When a sheet of GaSBr is calculated with PW91, the electron effective mass is 0.76 m_0.
When LuYLa2O6 (P3m1) (-2.25% biaxial strain parallel to (0001)) is calculated with B3LYP, the calculated Eg^dir is 6.315 eV.
We ran MEAM (force field) on PdNi3 (P6_3/mmc) and found that its θD from elastic constants is 410.8 K.
When TiHf2N3 (C2/m) (under uniaxial strain of +2.4% in the [001] direction) is calculated with PBE, the longest Hf–neighbour distance in the first coordination sphere is 2.292 Å and the mean strain normal to the load axis is -0.621 %.
When Ru2IrNi (Pmm2) (+1.5% uniaxial strain along [100]) is calculated with PBE, the V/N is 13.4 Å³ per atom.
We ran PBE on Al2SeS (Pmn2_1) and found that its electron effective mass is 0.88 m_0.
We ran GW (G0W0@PBE) on TiZrPb2O6 (P4mm) and found that its calculated energy gap is 2.96 eV.
When a sheet of Re3S4Se2 is calculated with PBE (remark: doubtful), the WF is 4.03 eV.
When SiGe (P6_3mc) (-4.5% biaxial strain parallel to (11-20)) is calculated with PET-OMAD-S (machine-learned potential), the elastic strain energy is 41.43 meV per atom and the mean in-plane stress (negative in compression) is -6.740 GPa.
When VTa2N3 (P-6) is calculated with LAK, the near-Fermi-level density of states (DOS, window half-width ≈ 0.2 eV) is 0.148 states/eV per atom.
When Ca3SO6 (P2_1/m) is calculated with rev-vdW-DF2, the V/N is 13.5 Å³ per atom.
When IrCo3Si4 (R3) is calculated with GFN1-xTB (tight binding), the elastic stiffness constant C44 is 66.49 GPa, the ν (Hill average) is 0.338, the longitudinal sound velocity vl (polycrystalline) is 5.604 km s⁻¹, the vt (polycrystal) is 2.770 km s⁻¹ and the θD from elastic constants is 400.3 K.